Computed values

When BaAg2AsSe4 [#23] is calculated with r2SCAN+rVV10, the d_NN(As–Se) is 2.47 Å, the d_NN(Ag–Se) is 2.57 Å and the d_NN(Ba–Se) is 3.38 Å.